Calculated properties

gas-phase dissociation Rh(hfac)(C2H4)2⁺ → Rh(hfac)(C2H4) + C2H4⁺, hfac: hexafluoroacetylacetonato by ωB97M-V//ωB97X-D3(BJ) (remark: not checked against measurements) -> dissociation energy D_0 4.12 eV
gas-phase reaction IrCp(chd) → IrCp + chd, chd: 1,3-cyclohexadiene by PBE0-D3(BJ) (remark: not checked against measurements) -> bond strength as the dissociation enthalpy at T = 298 K 465.7 kJ mol⁻¹, entropy of reaction at 298 K and 1 bar 210 J/(mol K)